Calculated properties

Formula & Symmetry & Theory & Remark & Excess enthalpy over a mechanical mixture of C2/m La$_4$N$_2$O$_3$ and C2/m Sc$_4$N$_2$O$_3$ [meV/atom] \\
\hline
La$_3$ScN$_2$O$_3$ & Cm & HSE & doubtful: the cell and its end members may not have kept one structure & 68.53 \\